Computed values

MeCp-precovered Ru(0001) (1.9 ligands/nm²) with adsorbed HI, 1.59 nm² cell by RPBE//rev-vdW-DF2 (remark: the same calculation in rev-vdW-DF2 missed its lab check on clean surfaces; an adsorbed state may be short-lived; the clean surface's cell may differ in width) -> ΔE_ads relative to the clean surface (positive = weaker adsorption) 0.12 eV
Rh(CO)2 adsorbed on Rh(111) precovered with 9.9 O per nm², 1.01 nm² cell by RPBE//rev-vdW-DF2 (remark: the same calculation in rev-vdW-DF2 missed its lab check on clean surfaces; a ligand is bound by another atom than usual; the search may have missed a lower arrangement of the layer) -> ΔE_ads relative to the clean surface (positive = weaker adsorption) 0.68 eV
SiHI2 adsorbed on Co/Si-terminated CoSi(100) precovered with 3.2 Me-amd per nm², 1.56 nm² cell, Me-amd: N,N'-dimethylacetamidinate by r2SCAN+rVV10//rev-vdW-DF2 (remark: the same calculation in rev-vdW-DF2 missed its lab check on clean surfaces; the layer has a lower arrangement that the search missed; the slab's lower magnetic state isn't used; the clean surface's cell may differ in width) -> ΔE_ads relative to the clean surface (positive = weaker adsorption) 1.46 eV
H2O adsorbed on Mo(110) precovered with 2.3 (EtCp) per nm², 1.75 nm² cell by r2SCAN+rVV10//rev-vdW-DF2 (remark: the same calculation in rev-vdW-DF2 missed its lab check on clean surfaces; the clean surface's cell may differ in width) -> ΔE_ads relative to the clean surface (positive = weaker adsorption) 0.32 eV
MeCp-precovered Ir(211) (1.6 ligands/nm²) with adsorbed CH3, 1.82 nm² cell by rev-vdW-DF2 (remark: this method missed its lab check on clean surfaces; the clean surface's cell may differ in width) -> ΔE_ads relative to the clean surface (positive = weaker adsorption) 0.11 eV